Ce4Sb3 (I-43d)
functional: r2SCAN+rVV10
mean Bader basin volume (Ce): 24.7 Å³
mean Bader basin volume (Sb): 40.3 Å³

SrRh4Sb2 (P4_2/mnm)
functional: DFT (r2SCAN)
remark: metallic, and in good metals electrons carry most of the heat
bulk over shear modulus: 2.50
longitudinal sound speed: 4.81 km/s
transverse sound speed: 2.45 km/s
mean sound speed: 2.75 km/s
Debye temperature: 307 K
minimum lattice thermal conductivity: 0.76 W/(m K)

tetragonal PtS
functional: r2SCAN shifted to the HSE06 gap
computed onset above band gap: 0.48 eV
onset of direct absorption at 10 per μm: 2.55 eV
direct absorption at 589 nm: 0.95 per μm
efficiency of an ideal solar cell 0.5 μm thick by direct absorption: 17.2 %

LiFeI4 (P-42c)
functional: r2SCAN+U+rVV10
electron effective mass: 11.00 electron masses